- InGaZnO<sub>4</sub> (space group R3m) doped with 3.1×10²¹ cm⁻³ Ti on 25% of the Zn sites, non-SOC calculation, crystal with distinct Ga and Zn layers, ordered array of charge-neutral dopants, undoped lattice constants from r2SCAN: r²SCAN (remark: not checked against measurements; dopant states pin the Fermi level, so the carrier count is an estimate; the valence band edge is ill-defined) mean energy of the lowest majority-spin Ti d level in the conduction band (above the valence band edge) 3.59 eV, bottom of the lowest majority-spin Ti d level in the conduction band (above the valence band edge) 3.38 eV, top of the lowest majority-spin Ti d level in the conduction band (above the valence band edge) 3.71 eV, electron occupancy of the lowest spin-up (majority) Ti d level in the conduction band 52 %, share on Ti of the lowest majority-spin Ti d level in the conduction band 82 %
- InGaZnO<sub>4</sub> (space group R3m) doped with 3.1×10²¹ cm⁻³ Ti on 25% of the Ga sites, non-SOC calculation, crystal with distinct Ga and Zn layers, ordered array of charge-neutral dopants, undoped lattice constants from r2SCAN: r²SCAN (remark: not checked against measurements; dopant states pin the Fermi level, so the carrier count is an estimate) mean energy of the lowest majority-spin Ti d level in the conduction band (above the valence band edge) 3.48 eV, bottom of the lowest majority-spin Ti d level in the conduction band (above the valence band edge) 3.32 eV, top of the lowest majority-spin Ti d level in the conduction band (above the valence band edge) 3.50 eV, electron occupancy of the lowest spin-up (majority) Ti d level in the conduction band 43 %, share on Ti of the lowest majority-spin Ti d level in the conduction band 77 %